interstitial N at the (101) twin boundary in MnP-type NiSi, most stable interstitial site that displaces no host atom, one solute atom per 1.01 nm²
functional: r²SCAN
remark: not checked against measurements
solute segregation energy from a bulk interstitial position in NiSi (negative for binding): -1.10 eV